Calculated properties

| Formula | Symmetry | System | Theory | Frequency of the lowest Γ-point optical mode (negative values denote imaginary frequencies) [cm^-1] |
|---|---|---|---|---|
| rhombohedral MgS5Zn4 | #160 | - | MACE-MPA-0+D3(BJ) (machine-learned potential) | 40.84 |
| tetragonal AgAlCo | #107 | (001) plane strained biaxially by +4.5% | PBEsol | 137.6 |
| orthorhombic HfO4Sn | #65 | under uniaxial strain of +0.5% in the [001] direction | PET-OMat-S (machine-learned potential) | 77.65 |
| tetragonal AsBeLi | #129 | - | PBEsol+D3(BJ) | 112.8 |
| rhombohedral Ge3Si | #160 | (10-10) plane strained biaxially by -1% | Tersoff (force field) | 118.1 |
| beta-N4Sn3 | #176 | - | SevenNet-l3i5 (machine-learned potential) | 57.13 |
| monoclinic HgMg3S3Se | #6 | - | PET-OMat-S+D3(BJ) (machine-learned potential) | 25.25 |
| monoclinic HfSSe | #12 | applied [010]–[001] shear of +0.75% | PET-OMAD-S+D3(BJ) (machine-learned potential) | 60.49 |